We ran DFT-PBEsol on BaSrF4 (P4/nmm) and found that its volume is 18 Å³ per atom.